When LiCaBi in Pnma is calculated with DFT-r2SCAN, the modulus of elasticity in shear is 26 GPa and the Young's modulus E is 62 GPa. We ran DFT-HSE06 on K$_{2}$S$_{2}$ in #189 and found that its computed energy band gap is 2.57 eV. When CrV2Te4 in Cm is calculated with r2SCAN+rVV10, from the optical spectrum, the Drude plasma frequency is 1.60 eV. When InZr$_{4}$C$_{3}$ in #194 is calculated with r2SCAN, from the Fermi surface, the average plasma frequency ω$_{p}$ is 3.06 eV. We ran MPB, on r2SCAN with the gap of G0W0 from r2SCAN on Lu$_{2}$BaTe$_{4}$ in #62 (gap: G0W0) and found that its shortest wavelength with anomalous dispersion in a waveguide is 765 nm. When In$_{3}$Se$_{2}$ in #166 is calculated with r2SCAN+rVV10, for the best-conducting or the mean polarisation (remark: above a zero of ε1 at 0.58 eV that is too damped to count), the energy of the lowest-lying plasmon mode for the most conducting or the mean polarization is 13.47 eV. We ran r2SCAN+U on scheelite-type Mo$_{2}$CeNaO$_{8}$ in #82 and found that its wavenumber of the softest optical phonon is 99 cm^-1. We ran r2SCAN+rVV10 on CdBi$_{2}$O$_{2}$Se$_{2}$ in #137 and found that its formation energy per atom is -0.99 eV per atom.